Calculated properties

Calculations on CrOF [Pca2₁, no. 29] with r2SCAN+rVV10 yield a theoretical density of 4.71 g cm⁻³, an energy relative to the most stable decomposition products of 63 meV/atom and an E_coh per atom of 5.21 eV atom⁻¹.

With r2SCAN+U, we obtain for La₂CuFeO₆ [R3̄, no. 148] a calculated Eg^dir of 1.00 eV.

With GGA-PBE, we obtain for MnV₂N₃ [R3̄m, no. 166] a calculated E_gap of 0.00 eV.

Calculations on Ba3(PO4)2 [R-3m] with G0W0@r2SCAN (with r2SCAN's spin-orbit coupling added) yield a calculated min. direct gap (G0W0, incl. SOC) of 8.37 eV and a calculated energy of the minimum direct gap above Eg in G₀W₀ with SO coupling of 0.04 eV.

With r²SCAN, we obtain for ordered NaMg₀.₅Hg₁.₅ [P6₃/mmc, no. 194] a theoretical density of 7.53 g cm⁻³, an energy relative to the most stable decomposition products of 60 meV/atom, an E_coh per atom of 1.07 eV atom⁻¹ and a density of states at the Fermi level of 0.29 per eV per atom.

Calculations on Na₄ReO₄N [I4, no. 79] with HSE yield a calculated E_gap of 4.05 eV.

With PBEsol+DMFT at 600 K, we obtain for MnAl₂O₄ spinel (double counting: following, kelvin: 600) a relative DMFT spectral weight of the magnetic ions at the poorer gap edge (taken as 0 for no gap or a gap set by a wide band) of 0.0 %.

With r²SCAN, we obtain for NaNi₂TeO₆ [C2, no. 5] a theoretical density of 4.69 g cm⁻³, an energy relative to the most stable decomposition products of 13 meV/atom and an E_coh per atom of 4.25 eV atom⁻¹.